DFT results

compound  case  theory  remark  QCC C_Q for In-115 [MHz]
amorphous InGaZnO4  In atom (bonded to 6 O at 2.11 to 2.56 Å), defect-free, quenched sample 5  r2SCAN with semicore states  such values missed their lab check, which had only other elements; a learned potential made the glass  161
amorphous ternary oxide containing indium and gallium in a mole ratio of 1 to 1  In atom (bonded to 6 O at 2.07 to 2.30 Å), defect-free, melt-quenched sample 2  r2SCAN with semicore states  such values missed their lab check, which had only other elements; a learned potential made the glass  -286
glassy In2O3  In atom (bonded to 5 O; 2.82 Å from the defect) at interstitial H (charge -1; as a hydroxyl; nearest metals In at 2.6 Å, In at 2.7 Å, In at 2.8 Å, In at 2.9 Å and In at 3.0 Å)  HSE06 on r2SCAN geometries  such values missed their lab check, which had only other elements; a learned potential made the glass; metals trap two of the electrons, and in HSE06 such forms are almost never as stable as charge +1; includes a lasting rearrangement of the glass  220
amorphous In-Ga oxide (In:Ga = 3:1)  In atom (bonded to 5 O; to 6 O without the defect; 2.55 Å from the defect) at an O vacancy holding one H (charge -1; as H on metal; the missing O was bonded to 3 In and 1 Ga; nearest metals In at 2.0 Å, Ga at 2.1 Å, In at 2.5 Å, In at 3.3 Å and In at 3.6 Å)  LAK on r2SCAN geometries  such values missed their lab check, which had only other elements; a learned potential made the glass; it may ionize in a larger cell; metals trap two of the electrons, and in HSE06 such forms are almost never as stable as charge +1; includes a lasting rearrangement of the glass  203